At the harmonic transition-state theory on RPBE//rev-vdW-DF2 level, the reaction CH3CH2CH* → CH3CH2C* + H* on Co(0001) shows a log10 of the rate constant of the forward reaction in s⁻¹ at 200 °C of 12.4, a log10 of the rate constant of the forward reaction in s⁻¹ at 300 °C of 12.5, a log10 of the rate constant of the forward reaction in s⁻¹ at 400 °C of 12.6 and a log10 of the reverse rate constant in s⁻¹ at 300 °C, per site at unit coverages of 7.6.
At the rev-vdW-DF2 level, adsorbed Ta(CH3)3 on Si-terminated TaSi2(10-12) (remark: the surface itself rearranges) shows a Bader charge on the adsorbate (net) of 0.04 e, a ΔWF on adsorption, 1.53 nm² per adsorbate of -0.34 eV and a largest harmonic frequency of the adsorbed species of 3000 cm^-1.
At the r2SCAN on HSE06 geometries level, W at the Si position in 4H-silicon carbide (P63mc, no. 186) (4H polytype, charge 0, spin 1, on the quasi-cubic site of Si, about C3v symmetry, nucleus: Si with 4 C at 1.87 to 1.89 Å, 3.2 Å from the atom with the most spin, mean of 3 alike) shows a Voronoi spin population of the atom of 0.024 electrons.
At the DFT (r2SCAN) level, an O atom (bonded to 1 In, 1 Ga and 1 Zn; 3.01 Å from the defect) at an O vacancy (charge 0; the missing O was bonded to 3 In and 1 Ga; nearest metals Ga at 1.4 Å, In at 1.9 Å, In at 2.2 Å, In at 2.6 Å and Ga at 3.4 Å) in InGaZnO4 (amorphous) (remark: such values missed their lab check; a learned potential made the glass) shows a NQCC C_Q for ¹⁷O of 5.91 MHz and an EFG asymmetry parameter η of 0.23.